DFT results

| crystal | symmetry | method | rms displacement along one axis at 298 K (Tl) [Å] | rms displacement along one axis at 298 K (Ba) [Å] | rms displacement along one axis at 298 K (As) [Å] | rms displacement along one axis at 298 K (S) [Å] |
|---|---|---|---|---|---|---|
| TlBaAsS4 | P21/m | r²SCAN+rVV10 | 0.185 | 0.134 | 0.126 | 0.146 |